Simulation summary

We ran r2SCAN meta-GGA on H_i in amorphous InGaZnO4 (q = -1, H–Zn = 1.62 Å, H–Ga = 1.68 Å, nearest O at 2.46 Å from H) (remark: a learned potential made the glass; this method's wavenumbers just missed their lab check) and found that its highest harmonic wavenumber of H is 1840 cm-1 and its Bader charge of H is -0.44 e.